Simulation summary

Formula & System & Theory & Remark & Quadrupole coupling C_Q of ¹⁷O [MHz] \\
\hline
non-crystalline In-Ga oxide of metal composition In:Ga = 3:1 & O atom (bonded to 2 In and 1 Ga; to 3 In and 1 Ga without the defect; 3.36 Å from the defect) at interstitial H (charge +1; as a hydroxyl; nearest metals In at 2.7 Å, In at 2.7 Å, In at 2.8 Å, In at 2.9 Å and In at 3.0 Å) & HSE06 on r2SCAN geometries & such values missed their lab check; a learned potential made the glass; includes a lasting rearrangement of the glass & 3.88 \\